Calculated properties

Q: What does DD-PBE0 on HSE06 geometries give for interstitial H next to interstitial H in rutile TiO2 (P42/mnm) (charge 0, spin 1, about C1 symmetry, nucleus: Ti with 6 O at 1.98 to 2.04 Å, with the most spin) (remark: not checked against measurements)?
A: The ⁴⁷Ti quadrupolar coupling constant is 27.6 MHz.